DFT results

- a-SiO2 with a Cu3Al overlayer: r²SCAN (remark: a learned potential made the glass) eWF 4.062 eV, work function of the separated electrode 4.445 eV, rigid work of separation 0.345 J/m^2
- Tm(0001) on a Sr2Nb5O9(001) substrate: r2SCAN+rVV10 interface separation energy 2.48 J/m^2, d_min (film–substrate) 2.28 Å, contact potential difference V_CPD 0.64 eV
- YbHg(111) on a TiGe2(010) substrate: r2SCAN+rVV10 interface separation energy 2.21 J/m^2, d_min (film–substrate) 2.84 Å, contact potential difference V_CPD -2.02 eV
- Hf3Al3C5(0001) contact on Ag2MoO4(111): r2SCAN+rVV10 with HSE06 band edges (remark: this method failed a lab check: a barrier's change between two metals on one substrate) Ec − EF at the interface 1.65 eV, EF − Ev at the interface 1.85 eV
- monolayer Sb2Te3 on a Pt(111) electrode: r2SCAN+rVV10 with HSE06 band edges (remark: this method failed a lab check: a barrier's change between two contacts, against spectra) Ec − EF at the interface 0.017 eV, EF − Ev at the interface 0.717 eV
- SrTiO3(110)/Ca3SnO(110) junction: r2SCAN+rVV10 with HSE06 band edges band offset VBM(film) − VBM(substrate) -3.75 eV, band offset CBM(film) − CBM(substrate) -0.65 eV
- amorphous Ga0.9B0.1O1.5 on GaN: r²SCAN (remark: a learned potential made the glass) density ρ of the insulating film 4.685 g/cm^3, relative permittivity of the insulating film at optical frequencies 3.257
- interfacial F interstitial, NiGe(212) on Ge(001), 2D concentration of 1.55×10¹⁴ atoms per cm²: r²SCAN (remark: another sort of site lies lower; the contact is strongly strained; an idealized interface; this method failed its lab check) ΔE_seg (bulk Ge → interface) -1.29 eV, bulk-to-interface segregation energy ΔE_seg (NiGe bulk reference) -2.34 eV, impurity energy in bulk NiGe relative to bulk germanium 1.05 eV
- NdS(100) on a Sr2Ta2O7(010) substrate: r2SCAN+rVV10 d_min (film–substrate) 2.32 Å, interface dipole (ID) -0.72 eV
- BaSiO3(001) on a Bi2O2Se(112) substrate: r2SCAN+rVV10 interface separation energy 0.85 J/m^2, d_min (film–substrate) 2.35 Å, interface dipole (ID) -1.25 eV
- Pnma YScO3(001) on P-6m2 WC(10-11): r2SCAN+rVV10 (remark: this method missed its lab check) static dielectric constant κ of the film's parent bulk crystal perpendicular to the interface 23.9, bulk ε∞ of the film material along the surface normal 4.44
- RuGa2(111)/Ba3V2O8(01-12) junction: r2SCAN+rVV10 with HSE06 band edges band offset VBM(film) − VBM(substrate) 4.52 eV, band offset CBM(film) − CBM(substrate) -0.23 eV
- a-Al2O3 with a crystalline Mo3Hf overlayer: r2SCAN with HSE06 band edges (remark: a learned potential made the glass; doubtful) EF − Ev at the interface 4.166 eV
- LaSn3/c-BN(001): r2SCAN with HSE06 band edges (remark: this method failed its lab check) Ec − EF at the interface 4.38 eV, EF − Ev at the interface 1.41 eV
- rhombohedral Ga2O3(0001) on a Mg4Ta2O9(0001) substrate: r2SCAN+rVV10 interface separation energy 2.49 J/m^2, d_min (film–substrate) 2.10 Å, interface dipole (ID) 2.31 eV
- AlInAs2(112) [zincblende (110)]/ZnGa2O4(110) junction: r2SCAN+rVV10 with HSE06 band edges band offset VBM(film) − VBM(substrate) 3.05 eV, band offset CBM(film) − CBM(substrate) 0.03 eV